| Crystal | Case | Functional | Result |
|---|---|---|---|
| the first transition state in the aqueous cleavage of the Zr-O bond of Zr(OH)F2-OZr(OH)3 (a cluster model of ZrO2) by F⁻ | 3 further explicit waters, etchant at 1 mol/L, a path on which the metal first binds the new group; at this point: Zr-F forms and H transfer | ωB97M-V/SMD//B3LYP-D4 | Zr(central)–O(leaving) Wiberg index 0.84; IAO net charge q(Zr) of the central atom 1.80 e; q_IAO(leaving O) -0.84 e; Wiberg bond order of the Zr–F bond being formed 0.04 |
| fifth transition state in the aqueous cleavage of the Zr-O bond of Zr(OH)3-OZr(OH)3 (a cluster model of ZrO2) by H3PO4 | no further explicit waters, etchant at 1 mol/L, a path on which the metal first binds the new group; at this point: Zr-O breaks | ωB97M-V/SMD//B3LYP-D4 | Zr(central)–O(leaving) Wiberg index 0.07; IAO net charge q(Zr) of the central atom 1.80 e; q_IAO(leaving O) -0.81 e |
| first saddle point for HF2⁻-driven Zr-O bond cleavage in Zr(OH)3-OZr(OH)3, a cluster model for ZrO2, with the NH4⁺ cation, in aqueous solution | 3 further explicit waters, etchant at 1 mol/L, its parts already together, a path on which the metal first binds the new group; at this point: Zr-F forms | ωB97M-V/SMD//B3LYP-D4 | Zr(central)–O(leaving) Wiberg index 1.13 |